With HSE06, we obtain for Ge3 O16 Ti3 Zn4 (space group P1) a HSE06 bulk modulus of 170 GPa, a HSE06 shear modulus G of 79 GPa and a modulus of elasticity (HSE06) of 204 GPa.

With r²SCAN+U, we obtain for Cr1 Mg24 O32 V3 Zn4 (space group Fmmm) a calculated hydrostatic band-gap deformation potential (∂Eg/∂ ln V) of -2.94 eV, a dE_g/dP of 17.1 meV per GPa and a relative increase in magnetic moments upon 1% volume expansion of 0.11 %.

With r2SCAN, we obtain for Li2 Mg1 Pd2 (space group R3̄m) a formation enthalpy of -0.45 eV per atom.

Calculations on alpha-PbSnF4 (space group P4/nmm) with PBEsol yield a formation enthalpy of -2.27 eV per atom.

Calculations on In1 La1 S4 Sr1 (space group Pmc2₁) with derived from HSE06, and from the study of doping limits (r²SCAN+rVV10, against HSE06's band edges) yield a separation of the n-type and p-type Fermi-level pinning energies of 0.66 eV.

Calculations on LiSbS2 (space group Pnma) with r2SCAN yield a crystallographic density Dx of 3.57 g cm⁻³, a signed distance to the hull of all other phases (positive above) of -14 meV atom⁻¹ and a cohesive energy Ec of 3.30 eV per atom.

With r2SCAN, we obtain for In2 Y3 (space group P4/mbm) a magnetic moment of 0.00 μB per atom.

Calculations on Ta2BSb (space group Cmcm) with r2SCAN yield a formation enthalpy of -0.37 eV per atom.

Calculations on an Ag interstitial in germanium dioxide (GeO₂) (space group I4/m) with r2SCAN (remark: may include the filling of a band) yield a binding energy of a single interstitial Ag atom of -1.10 eV.

Calculations on the (10-14) surface of Ti5Fe2Ru8Sn2Si3 (space group R-3m) with r²SCAN+rVV10 yield a γ_surf of 3.02 J/m^2.

With r2SCAN, we obtain for a (303̄1)-oriented Pd5 Sr1 surface (space group P6/mmm) a vacuum work function of 4.04 eV.

Calculations on NaAg3Hg2Ge2S8 (space group P-4) with r2SCAN yield a volume per atom of 23.6 Å³/atom.